[rigid-ion Morse (force field)] alpha-quartz SiO2 (P3221), under +6.75% shear between [1-100] and [0001]: frequency of the lowest Γ-point optical mode (negative values denote imaginary frequencies) = 150.7 cm^-1
[r2SCAN] MgCu2VTe4 (I-42m): frequency of the lowest Γ-point optical mode (negative values denote imaginary frequencies) = 52.29 cm^-1
[PBEsol] Ba4SnSiS8 (Pm): frequency of the lowest Γ-point optical mode (negative values denote imaginary frequencies) = 37.44 cm^-1, average high-frequency dielectric constant = 5.217, n_∞ (orientational average) = 2.284
[r2SCAN] PdAu2Zn2 (R-3m), -0.5% isotropic strain within the (0001) plane: frequency of the lowest Γ-point optical mode (negative values denote imaginary frequencies) = 93.99 cm^-1
[PBEsol] MgZrNi2 (Amm2): frequency of the lowest Γ-point optical mode (negative values denote imaginary frequencies) = 138.9 cm^-1
[PBEsol] MgHg2S3 (Cc): frequency of the lowest Γ-point optical mode (negative values denote imaginary frequencies) = 23.38 cm^-1
[PBEsol] PbO2 (I41/amd): frequency of the lowest Γ-point optical mode (negative values denote imaginary frequencies) = 86.54 cm^-1
[PBEsol] RbK2TlBr4 (P2/m), at the lattice parameters of RbK2TlCl4: frequency of the lowest Γ-point optical mode (negative values denote imaginary frequencies) = 18.84 cm^-1, average high-frequency dielectric constant = 3.358, n_∞ (orientational average) = 1.832
[PBEsol] BaAgGaSn2 (I4mm): frequency of the lowest Γ-point optical mode (negative values denote imaginary frequencies) = 60.30 cm^-1, basal-plane resistivity due to electron-phonon scattering at 300 K = 15.33 uOhm cm, ρ_c (phonon-limited, 300 K) = 41.08 uOhm cm, electron-phonon interaction constant lambda = 0.427, electron mean free path λ (300 K) = 8.890 nm
[PBEsol] Sn6SiO8 (F-43m): frequency of the lowest Γ-point optical mode (negative values denote imaginary frequencies) = -55.16 cm^-1
[PET-OMAD-S (machine-learned potential)] PdCu2Ag (P4/mmm): frequency of the lowest Γ-point optical mode (negative values denote imaginary frequencies) = 118.9 cm^-1
[r2SCAN+rVV10] Pb2SeBr2 (R-3m): frequency of the lowest Γ-point optical mode (negative values denote imaginary frequencies) = 39.98 cm^-1
[r2SCAN] AgZnAlSe3 (Cm): frequency of the lowest Γ-point optical mode (negative values denote imaginary frequencies) = 37.88 cm^-1
[r2SCAN+D3(BJ)] XeCl2 (I4/mmm): frequency of the lowest Γ-point optical mode (negative values denote imaginary frequencies) = 58.99 cm^-1
[PBEsol] NaYOsH6 (F-43m): frequency of the lowest Γ-point optical mode (negative values denote imaginary frequencies) = 158.5 cm^-1, average high-frequency dielectric constant = 5.410, n_∞ (orientational average) = 2.326, linear birefringence (e-ray index minus o-ray index) = 0.000
[PBEsol] RhCu7 (P4/mmm): frequency of the lowest Γ-point optical mode (negative values denote imaginary frequencies) = 122.3 cm^-1, basal-plane resistivity due to electron-phonon scattering at 300 K = 5.860 uOhm cm, ρ_c (phonon-limited, 300 K) = 5.626 uOhm cm, electron-phonon interaction constant lambda = 0.155, electron mean free path λ (300 K) = 18.09 nm
[rVV10] SnCl4 (I-42m): frequency of the lowest Γ-point optical mode (negative values denote imaginary frequencies) = 65.83 cm^-1
[HSE06] MoRu3Al2 (Cmmm): frequency of the lowest Γ-point optical mode (negative values denote imaginary frequencies) = 126.0 cm^-1
[r2SCAN+D3(BJ)] TaWS2Se2 (P3m1), +2% isotropic strain within the (0001) plane: frequency of the lowest Γ-point optical mode (negative values denote imaginary frequencies) = 20.40 cm^-1
[PBEsol] Hf3AuCu2 (P4/mmm): frequency of the lowest Γ-point optical mode (negative values denote imaginary frequencies) = 52.96 cm^-1
[PBEsol] NaK2Cl3 (I4/mmm): frequency of the lowest Γ-point optical mode (negative values denote imaginary frequencies) = 49.58 cm^-1, average high-frequency dielectric constant = 2.438, n_∞ (orientational average) = 1.561, linear birefringence (e-ray index minus o-ray index) = -0.002
[r2SCAN+D3(BJ)-ATM] MgAgCl3 (R-3), under biaxial strain of +4.5% in the (0001) plane, other dimensions fixed: frequency of the lowest Γ-point optical mode (negative values denote imaginary frequencies) = 21.31 cm^-1, average high-frequency dielectric constant = 3.105, n_∞ (orientational average) = 1.762, linear birefringence (e-ray index minus o-ray index) = -0.105
[SevenNet-l3i5+D3(BJ) (machine-learned potential)] LiAgCl2 (I-42d): frequency of the lowest Γ-point optical mode (negative values denote imaginary frequencies) = 19.42 cm^-1
[rVV10] bismuthinite (Bi2S3) (Pnma): frequency of the lowest Γ-point optical mode (negative values denote imaginary frequencies) = 16.76 cm^-1
[HSE06] Zr2Co (I4/mcm): frequency of the lowest Γ-point optical mode (negative values denote imaginary frequencies) = 94.06 cm^-1
[PET-OMat-S (machine-learned potential)] Heusler TiCu2Al, -1.6% isotropic strain within the (001) plane: frequency of the lowest Γ-point optical mode (negative values denote imaginary frequencies) = 143.6 cm^-1
[PBEsol] In3P2As (Pmn21): frequency of the lowest Γ-point optical mode (negative values denote imaginary frequencies) = 43.08 cm^-1, mean κ_lat (T = 300 K) = 26.24 W/m-K, orientation-averaged phonon thermal conductivity at 300 K for isotopically pure material = 26.31 W/m-K
[MACE-MPA-0 (machine-learned potential)] YCoIn2 (Cmcm): frequency of the lowest Γ-point optical mode (negative values denote imaginary frequencies) = 78.28 cm^-1
[PBEsol] MnV2O4 (Fd-3m) (remark: not the ground state): frequency of the lowest Γ-point optical mode (negative values denote imaginary frequencies) = -138.8 cm^-1
[r2SCAN+D3(BJ)] Mg2SnSiN4 (I-42m), -3% uniaxial deformation along [100]: frequency of the lowest Γ-point optical mode (negative values denote imaginary frequencies) = 206.1 cm^-1, average high-frequency dielectric constant = 4.891, n_∞ (orientational average) = 2.212
[HSE06] In3AlPSb3 (Amm2), at the lattice parameters of In3AlAsSb3: frequency of the lowest Γ-point optical mode (negative values denote imaginary frequencies) = 40.65 cm^-1
[HSE06] ScTe (P63/mmc), under biaxial strain of +1.6% in the (0001) plane, other dimensions fixed: frequency of the lowest Γ-point optical mode (negative values denote imaginary frequencies) = 72.00 cm^-1